Computed values

r2SCAN meta-GGA run on Hf2Ir5InB2 [P4/mbm] finished: shear modulus of elasticity = 125 GPa, elastic modulus (E) = 324 GPa
r2SCAN meta-GGA run on LiNi4Be3 [Im-3m], (1 0 0)-oriented surface, non-spin-polarized finished: surface energy γ = 2.37 J m-2
r2SCAN+U run on LiCr(SeO3)2 [P3] finished: ρ = 4.09 g cm⁻³, E_compound − E_competing phases = 52 meV/atom
HSE06 hybrid DFT run on SrAlGeO3(BO3) [R-3] finished: computed minimum vertical gap between the valence and conduction bands = 5.70 eV
r2SCAN meta-GGA run on MgPt2O4 [I41/a] finished: enthalpy of formation = -1.22 eV atom⁻¹
r2SCAN meta-GGA run on Ti8N7 [P4332] finished: enthalpy of formation = -1.87 eV atom⁻¹
HSE06 hybrid DFT run on BeZnGe2As4 [I-42m] finished: computed electronic band gap = 0.46 eV
r2SCAN, intrinsic part, bands filled at 300 K run on Ta2CdC [P63/mmc] finished: intrinsic spin Hall conductivity calculated with r²SCAN = -948 ħ/e S/cm, SHC for spin along the spin-current direction (r2SCAN) = 16 ħ/e S/cm
r2SCAN meta-GGA run on V3MoN4 [Fmm2] finished: net magnetic moment μ = 0.00 Bohr magnetons per atom
HSE06 hybrid DFT run on MgTe [P4/nmm] finished: computed minimum vertical gap between the valence and conduction bands = 2.46 eV [experiment: MgTe (zincblende, F-43m): band gap = 3.4 eV (direct, low temperature)]
r2SCAN meta-GGA run on LaO2 [I4/mmm], (2 1 1)-oriented surface finished: surface energy γ = 0.10 J m-2
r2SCAN meta-GGA run on Hf3Mn [Cmcm] finished: enthalpy of formation = 0.01 eV atom⁻¹
r2SCAN+rVV10 run on Hf3TeSe5 [P31m] finished: V/N = 26.4 Å³/atom
DFT (PBEsol) run on monoclinic CoGe finished: V/N = 12.8 Å³/atom
r2SCAN meta-GGA run on Si(BO3)F [R3] finished: net magnetic moment μ = 0.00 Bohr magnetons per atom
Boltzmann equation in r2SCAN+rVV10 run on TlIn3S3 [Pnnm], temperature: 300 finished: orientation-averaged phonon thermal conductivity at 300 K from r²SCAN Boltzmann transport calculations = 1.12 W/m·K, r2SCAN BTE mode-averaged phonon linewidth normalized by frequency at 300 K = 2.70 %, relative coherence contribution to the lattice thermal conductivity at 300 K (BTE, r2SCAN) = 11.00 %
Boltzmann equation in r2SCAN+U run on Na2NiHfO4 [P2/c], temperature: 300 finished: mean relative phonon linewidth at 300 K (r2SCAN+U) = 2.0 %
r2SCAN, harmonic run on Y2VO4(AsO4) [I-4m2] finished: lowest zone-center optical phonon frequency from r2SCAN (imaginary modes shown as negative) = 91 cm^-1, highest Γ-point phonon frequency without LO-TO splitting (r2SCAN) = 912 cm^-1, ω_min at cell-doubling q-points (r2SCAN, negative if imaginary) = 63 cm^-1, largest-magnitude imaginary frequency in the r2SCAN phonon spectrum (shown as negative, 0 if none) = 0 cm^-1, r²SCAN maximum phonon frequency ω_max = 957 cm^-1, mean vibrational frequency from the r²SCAN functional = 393 cm^-1
r2SCAN meta-GGA run on CoGe2 [Fm-3m] finished: enthalpy of formation = -0.01 eV atom⁻¹
Boltzmann equation in PET-MAD, on a structure that the potential relaxed and DFT didn't run on MgGeB2O6 [R-3], temperature: 300 finished: isotropic average of the lattice thermal conductivity κ_l at 300 K from MLP-based BTE calculations = 16.73 W/m·K, largest principal value of the lattice thermal conductivity tensor at 300 K (machine learning interatomic potential, phonon BTE) = 19.23 W/m·K, Boltzmann-transport lattice thermal conductivity κ_l along the poorest-conducting direction at 300 K from a machine-learned force field = 11.72 W/m·K, ratio of largest to smallest principal lattice thermal conductivity at 300 K from the phonon Boltzmann equation with a machine-learnt potential = 1.64, direction-averaged LTC in the isotopically pure limit at 300 K (MLP-based phonon BTE) = 17.55 W/m·K, mode-averaged relative phonon linewidth ⟨Γ/ω⟩ (MLFF + BTE, 300 K) = 0.81 %
r2SCAN meta-GGA run on ZnSiN2 [I-42d] finished: enthalpy of formation = -0.95 eV atom⁻¹
r2SCAN+D4 run on Zr2CI2 [R-3m] finished: net magnetic moment μ = 0.00 Bohr magnetons per atom
r2SCAN meta-GGA run on BiInO3 [Pnma], (1 0 1)-oriented surface finished: surface energy γ = 0.83 J m-2
r2SCAN meta-GGA run on W2SiAs [P-6m2] finished: V/N = 15.5 Å³/atom